How well do first-principles methods describe Po (Pm-3m)?

### Lattice constant a
| source | value | notes |
|---|---|---|
| expt. | 3.366 Å | α, cP1, 298 K |
| expt. | 3.352 Å | α (cubic) |
| expt. | 3.345 Å | α, simple cubic, 293 K |
| DFT-r2SCAN | 3.337 Å | calculated |

### Band gap
| source | value | notes |
|---|---|---|
| expt. | 0 eV | metallic, no gap |
| r2SCAN+rVV10 | 0.00 eV | calculated |
| DFT-PBEsol | 0.00 eV | calculated |
| DFT-HSE06 | 0.00 eV | calculated |
| DFT (LDA) | 0.00 eV | calculated |
| optPBE-vdW | 0.00 eV | calculated |
| HSE12s | 0.00 eV | calculated |
| r2SCAN+SOC | 0.00 eV | calculated |
| r2SCAN+D3(BJ) | 0.00 eV | calculated |
| SOGGA | 0.00 eV | calculated |
| PBEsol+SOC | 0.00 eV | calculated |
| DFT-r2SCAN | 0.00 eV | calculated |
| MS-B86bl | 0.00 eV | calculated |
| HSE12 | 0.00 eV | calculated |
| WC | 0.00 eV | calculated |